{"compound": "AgSnGaF6", "space_group": "P3", "system": "+1.5% biaxial strain in the (0001) plane", "method": "SevenNet-l3i5 (machine-learned potential)", "E(ε) − E(0) [meV atom⁻¹]": 1.547, "mean biaxial stress (tension positive) [GPa]": 1.057}
{"compound": "Ag5BiF8", "space_group": "C2/m, No. 12", "method": "r²SCAN", "remark": "without LO-TO splitting", "highest phonon wavenumber at q = 0 (without LO–TO splitting) [cm^-1]": 405}